We ran r2SCAN on the bound F–vacancy pair, with the vacancy on the Si site, in cubic ruthenium monosilicide (RuSi) (space group No. 221) (F with 8 Ru and 6 Si neighbors) and found that its shortest F-Ru interatomic distance is 2.62 Å, its shortest F-Si interatomic distance is 2.87 Å and its distance from F to the nearest ideal Si lattice site (vacant) is 0.00 Å.
When F interstitial at the asymmetric 70° (10 -6 -4 1)/(8 -6 -2 -9) grain boundary in hcp Ru (site ranked 42 of 79 by stability with a machine-learned interatomic potential (1 = most stable), 0.99 solute atoms/nm²) is calculated with r2SCAN (remark: it moved off that site as it relaxed), the nearest-neighbor F-Ru distance (shortest) is 2.11 Å, the Bader charge of the F solute is -0.73 e and the Voronoi volume of the F solute is 12.1 Å³.